Simulation summary

Task: estimate the PBEsol ΔSCF on r²SCAN+rVV10 geometries result for a surface Mo atom (bonded to 10 Mo, and to S of the adsorbate; level with the adsorbate-free surface's top heavy atom) beside reacted SF4 (split into S (on Mo) and 4 × F (on Mo)) on bare Mo(110) (coverage 0.89 per nm²) (remark: its lab check passed, but had no case like this; other products may be lower).
Answer: Mo 3d5/2 core-level binding energy (CLBE, Fermi-level reference, aligned to one measured peak) 227.74 eV and ΔBE(Mo 3d5/2) vs. the substrate peak -0.15 eV